monoclinic HfO2, interstitial carbon atom, net spin 1 μB at charge +1 and 0 μB at charge 0 by DD-r2SCAN (remark: the host also self-traps holes; such values missed their lab check) => vertical emission energy if radiative (hole capture at charge 0) 2.63 eV, vertical photoionization energy (hole release from charge +1) 5.80 eV